compound & symmetry & system & functional & N vibrational energy ħω (lowest of three modes, frozen host lattice) [meV] & energy quantum of the second-highest of the three localised nitrogen vibrations with the host held fixed [meV] & highest vibrational mode energy ħω of N (host atoms fixed) [meV] \\
\hline
hexagonal MoP & P-6m2, hexagonal & N bound to the Mo vacancy, N coordinated by 3 P and 1 Mo & r²SCAN & 61 & 70 & 70 \\